Calculated properties

c-silicon, nickel-aluminum pair (Niᵢ–Al_Si), charge 0, spin 1/2, about Cs symmetry, nucleus: Si with 1 Ni at 2.31 Å, 3 Si at 2.34 to 2.37 Å and 1 Al at 2.56 Å, 2.31 Å from the atom with the most spin, mean of 2 alike by DD-PBE0 on HSE06 geometries (remark: the isotropic part lacks core polarization) => ²⁹Si Fermi contact term -5.37 MHz, ²⁹Si anisotropic hyperfine parameter b (with A∥ = a + 2b) -11.5 MHz